DFT results

InBiSeS2 [P2_1/m], absolute temperature 300 K / r²SCAN+rVV10 / lattice thermal conductivity within one 100 nm grain (a) 0.62 W/(m K) / lattice thermal conductivity within one 100 nm grain (b) 1.3 W/(m K) / lattice thermal conductivity within one 100 nm grain (c) 0.75 W/(m K)
Zn2Ca2P3 [C2/m], n-type conduction / r²SCAN + spin-orbit coupling (remark: The undoped crystal's own electrons and holes change the coefficient by 10 μV/K or more up to 10¹⁸ per cm³ at 600 K and up to 10¹⁹ at 900 K, and the second set's often at heavier doping and lower temperature too. Those values hang on the gap, and on giving electrons and holes the same relaxation time. r2SCAN usually makes a gap too narrow. HSE06 gives these bands a gap of 0.98 eV) / highest power factor over relaxation time (300 K) 9.6 ×10¹⁰ W/(m K² s) / highest power factor over relaxation time (600 K) 19 ×10¹⁰ W/(m K² s) / highest power factor over relaxation time (900 K) 25 ×10¹⁰ W/(m K² s)